We ran transition-state theory on rev-vdW-DF2//r2SCAN+rVV10 (no better than guessing on published processes) on the initial uptake of MoCl5 after the inhibitor pivalic acid (100 Pa; a layer with a one-molecule gap in each cell wherever it stays) on bare Mo(110) versus amorphous Si3N4 with 4.3 NH2 and 4.3 NH per nm² (at 10 Pa precursor) (remark: this method missed its lab check on sticking probabilities; first steps on ideal surfaces, not a film's selectivity; one patch of a glass that a learned potential made; the slab has a lower form; this approach missed its lab check on selectivity; uptake on Si3N4 is rough) and found that its log10 of the ratio of the uptake rate on Mo(110) to that on Si3N4 at 250 °C is 3.3.

When BN* + * → B* + N* on Si-terminated NiSi2(111), with * a surface site is calculated with harmonic transition-state theory on optB88-vdW//rev-vdW-DF2 (remark: the same calculation in rev-vdW-DF2 missed its lab check on barriers; the surface itself rearranges; a lower minimum than the products' lies just after the saddle), the log10 of the reverse reaction rate per site in s⁻¹ at unit coverages and 300 °C is 10.2.

When initially clean monoclinic ZrO2(-111) with 10.5 HBr per nm² adsorbed (1.33 nm² slab cell) is calculated with r2SCAN+rVV10 (remark: a rebuilt layer, which a real surface needn't reach; from a provisional projection), the average O-Zr back-bond ICOHP before surface modification (bonds that stay intact, surface O that receives 1 added H) is -4.38 eV and the mean ICOHP per intact O–Zr back bond in the modified surface, surface O carrying 1 added H is -4.32 eV.

When the reaction [CH3S]* + Mo(CO)6 → [CH3S]Mo(CO)5* + CO at a full inhibitor layer of methanethiol (bound by MeSH + OH* → CH3S* + H2O; 4.5 per nm²), less one molecule per cell, on a-Al2O3 with a surface OH coverage of 7.2 per nm² (1.11 nm² periodic slab, gas held at 10 Pa) is calculated with transition-state theory on HSE06-D3(BJ)//r2SCAN+rVV10 (remark: not checked against measurements; an unconfirmed saddle; one patch of a glass that a learned potential made; the slab has a lower form; with estimated vibrations), the log10 of the net rate per site in s⁻¹ at 150 °C, for this reaction in the absence of competing ones is -3.9, the log10 of the net rate per site in s⁻¹ at 250 °C, for this reaction in the absence of competing ones is -3.2 and the log10 of the net rate per site in s⁻¹ at 350 °C, for this reaction in the absence of competing ones is -2.7.

We ran ωB97M-V//ωB97X-D3(BJ) on gaseous AuBr (name: gold monobromide) and found that its Br 4p contribution to the orbital from which the electron is removed in vertical ionisation is 88 %, its Au 5d contribution to the orbital from which the electron is removed in vertical ionisation is 11 % and its √⟨r²⟩ of the orbital emptied upon vertical ionization is 1.5 Å.

We ran r2SCAN meta-GGA on Hf on In's site next to a vacancy of Zn in InGaZnO4 (P2/m) (Ga and Zn ordered in rows, charge -1, on the In site with 6 O at 2.17 to 2.23 Å, atom: Hf with 7 O at 1.99 to 2.43 Å, part of the defect) and found that its net Bader charge on Hf in the ground state is 2.63 e.

We ran rev-vdW-DF2 on the band of the torsion of OH2 bonded to Zn (mixed with the bend of OH bonded to Zn; 4 modes per cell) on ZnO(10-10) (wurtzite, hydroxylated, terminal OH 3.0/nm², bridging OH 3.0/nm², H2O 3.0/nm²) (1.3 nm² per periodic cell) (remark: such values missed their lab check in r2SCAN+rVV10) and found that its mean harmonic wavenumber weighted by IR intensity is 794 cm^-1.

We ran r2SCAN meta-GGA on Si substituting for Mo at the coincidence interface of tetragonal MoSi2(110) with Si-terminated 3C-SiC(111) (antisite on an Mo site, 1.3 Å from the interface, 0.71 nm²/antisite, 4:9 matched surface cells, rotated 0.1°, SiC strained by -2%/-2.3%) (remark: not checked against measurements; an idealized interface, with no sites tried inside the SiC) and found that its E_seg vs. substitutional solute in bulk MoSi2 (E_seg < 0: segregation favored) is -3.11 eV.

We ran r2SCAN+rVV10 on the reaction [C4H7O2]* + Mo(CO)6 → [C4H7O2]Mo(CO)5* + CO at a full inhibitor layer of butanoic acid (bound by nPrCOOH + OH* → C4H7O2* + H2O; 3.4 per nm²) on a-SiO2 with a surface OH coverage of 4.1 per nm² (in-plane cell area 1.45 nm²) (remark: an unconfirmed saddle; one patch of a glass that a learned potential made; the slab has a lower form) and found that its q_B(reacting O, TS) from Bader charge analysis is -1.25 e, its q_B(reacting Mo, TS) from Bader charge analysis is 1.49 e and its q_B(reacting C, TS) from Bader charge analysis is 1.16 e.

When the reaction P-O + H2O → P-OH + H-O of one molecule with one P-O bond in P-doped silica glass (PSG, atomic P/Si = 1/8, Si32P4O74 supercell) (at one 1.58 Å bond picked for a low transition state and for a low product, with the attacked P bonded to 4 O, and the leaving O to 1 P and 1 Si at an angle of 147° to the bond) is calculated with rev-vdW-DF2 on r2SCAN+rVV10 geometries (remark: barely checked against measurements; the glass is a bond-switching model; probably about 0.2 eV too low, to judge by coupled cluster on molecules; the highest of 2 saddles; the H passes by way of another atom; a higher saddle may lie on the way), the energy of the activated complex relative to the free gas and the bare glass is 0.74 eV and the barrier height from the molecule's lowest-energy configuration adjacent to the bond is 1.12 eV.

We ran a collision-limit estimate on ωB97M(2)//PBE0-D3(BJ) on the gas-phase reaction ReCp(CO)2(NMe3) → ReCp(CO)2 + NMe3 (remark: not checked against measurements) and found that its log10 of the upper limit to the high-pressure-limit rate constant (s⁻¹) at 200 °C is -1.8, its log10 of the upper limit to the high-pressure-limit rate constant (s⁻¹) at 300 °C is 1.9 and its log10 of the upper limit to the high-pressure-limit rate constant (s⁻¹) at 400 °C is 4.5.

We ran CCSD(T)//PBE0-D3(BJ) on the gas-phase reaction Al(C2H5)2(acac) → Al(C2H5)(acac) + C2H5 (acac: acetylacetonate) (remark: not checked against measurements) and found that its ΔH_298K of reaction is 303.5 kJ/mol.

When an isolated 0.4 nm thick (111) slab of Co (Fm-3m, No. 225) (thickness of 2 atomic planes) is calculated with RPBE on rescaled PBEsol geometries (remark: this method missed its lab check on elements' work functions), the work function Φ is 4.79 eV.

We ran transition-state theory on optB88-vdW//r2SCAN+rVV10 on the reaction MoO2Cl2 → MoO2Cl* + Cl* at a full inhibitor layer of aniline (bound by aniline → C6H6N* + H*; 4.5 per nm²) on clean C54-TiSi2(001) (1.57 nm² periodic slab, gas held at 10 Pa) (remark: not checked against measurements; from a constrained structure, not a true saddle; the slab has a lower form; the top may be a constrained point on the way into the layer; with estimated vibrations) and found that its activation energy for reaction out of the adsorbed state from the Arrhenius equation at 400 °C is 0.85 eV, its base-10 logarithm of the unimolecular rate constant from the adsorbed state in s⁻¹ at 400 °C is 5.8 and its log₁₀ of the forward reaction rate per surface site (s⁻¹) at 400 °C, back reaction ignored is -4.1.

When the gas-phase dissociation TiCl2(NMe2)2 → TiCl(NMe2)2 + Cl is calculated with r2SCAN-D4//ωB97X-D3(BJ) (remark: not checked against measurements), the 0 K bond dissociation energy is 4.74 eV.

We ran optB88-vdW//rev-vdW-DF2 on the rearrangement of a ring-shaped C5 cluster adsorbed on Ru(0001) into adsorbed CCCCC (ring-C5: a ring of bare carbon atoms) (remark: not checked against measurements) and found that its reaction energy E_rxn, non-interacting separate adsorbates is -1.60 eV.

We ran RPBE on Σ3 (77-5)/(-1 -1 11)[1-10] asymmetric tilt grain boundary in fcc Ag (remark: the same calculation in r2SCAN missed its lab check; may depend on the cell's size) and found that its grain boundary formation energy is 0.296 J/m^2.

When electron-impact cracking of SnH3(CF3) gas to SnH3⁺ + CF3 + 2e⁻ is calculated with PBE0-D3(BJ)//ωB97X-D3(BJ) (remark: not checked against measurements), the thermodynamic threshold energy at 0 K is 10.32 eV.

When the elementary step CHCHCCH* + * → C2H2* + CHC* on Mo(110) is calculated with harmonic transition-state theory on RPBE//rev-vdW-DF2, the log10 of the forward rate constant in s⁻¹ at 200 °C is 8.4, the log10 of the forward rate constant in s⁻¹ at 300 °C is 9.2, the log10 of the forward rate constant in s⁻¹ at 400 °C is 9.8 and the log10 of the reverse reaction rate per site in s⁻¹ at unit coverages and 300 °C is 0.4.

When the Co interstitial (Co_i) in TiB2 (P6/mmm, No. 191) is calculated with PBEsol on r2SCAN geometries (remark: not checked against measurements; may not be converged with the cell's size), the dissolution energy of Co, referenced to bulk Co is 6.91 eV.

We ran HSE06 on r2SCAN geometries on an In atom (neighbours O at 2.06, 2.07, 2.13, 2.14 and 2.24 Å; nearest metal In at 3.18 Å; 4.23 Å from the defect) at an O vacancy (charge +1; the missing O was bonded to 2 In and 1 Zn; nearest metals In at 1.5 Å, In at 2.5 Å, Zn at 2.7 Å, Ga at 3.2 Å and In at 3.5 Å) in amorphous In-Ga-Zn-O (In:Ga:Zn = 3:1:1) (remark: a learned potential made the glass; this form is never the stable one in HSE06) and found that its local s spin magnetization inside the PAW sphere is 0.001 electrons, its on-site p spin magnetisation within the PAW radius is 0.000 electrons and its d contribution to the atomic spin moment inside the PAW sphere is 0.000 electrons.

When a Sc substitutional on Ti (ScTi) in anatase TiO2 (charge -1, atom: O with 2 Ti at 1.90 to 1.91 Å and 1 Sc at 2.12 Å, 2.1 Å from the defect) is calculated with r2SCAN meta-GGA, the net Bader charge on O in the ground state is -1.18 e and the Δq_Bader(O) relative to the pristine bulk is -0.02 e.

We ran rev-vdW-DF2 with HSE06 band edges on the Li interstitial (Li_i) in GaN (μ_i = μ_i(pure element) for every species) (remark: a lower state may be missing; not checked against measurements) and found that its formation energy ΔE_f with the Fermi level at the center of the bandgap is 0.30 eV and its equilibrium charge state for a mid-gap Fermi level is 1 e.

We ran r2SCAN+rVV10 on the reaction Hf-N + HF → Hf-F + H-N of one molecule with one Hf-N bond in amorphous Hf2Si2O5N2 (lowest found in a search over such bonds) (remark: this method missed its lab check on reaction energies; a learned potential made the glass; the search is unsure in glasses with a metal; the attacked bond doesn't fully break) and found that its net reaction energy E_rxn (reference: molecule in vacuum and empty glass matrix, negative values favorable) is -2.20 eV.